Calculated properties

We ran HSE on NaAgF6 (space group R-3) and found that its calculated band-gap energy is 3.7 eV.
We ran GGA-PBE on K3TaS4 (space group I-43m) and found that its density is 2.91 g/cc, its decomposition energy (negative if stable) is 35 meV per atom and its cohesion energy is 4.13 eV/atom.
When ZrTaBN (space group Cmcm) is calculated with GGA-PBE, the magnetic moment is 0.0 μB/atom.
When Na2CaH4 (space group Cmmm) is calculated with G0W0 with the Bethe-Salpeter equation (from r²SCAN), the calculated optical bandgap at the G0W0/BSE level is 3.22 eV, the G0W0-BSE energy of the first direct exciton is 3.30 eV and the calculated exciton binding energy included in the optical gap is 0.58 eV.